Calculated properties

Crystal  Case  Method  Remark  Core-level Co 2p3/2 binding energy (from the Fermi level, calibrated to one measured line) [eV]
bare Co(0001)  surface Co atom (bonded to 9 Co, and to N and Si of the adsorbate; 0.2 Å above the adsorbate-free surface's top heavy atom; one of 2 alike) beside reacted SiH(NMe2)3 (split into C6H18N3Si (on Co) and H (on Co)), coverage 1.19 per nm²  r2SCAN ΔSCF on r2SCAN+rVV10 geometries  its lab check passed, but had no case like this; its calibration, in a metal, may not carry over; other products may be lower; about the mean of a spin-split line  778.41